Calculated properties

formula; symmetry; system; functional; work function [eV]
Co5InAl4(101); No. 123; 11.1 Å film; GGA-PBEsol; 4.04